Computed values

H-type La2Si2O7, neutral Vac_La defect (site 1 of 4), 44-atom cell; r2SCAN+D3(BJ)-ATM; total magnetization of the cell: 3 μ_B; largest atomic spin magnetic moment: 0.586 μ_B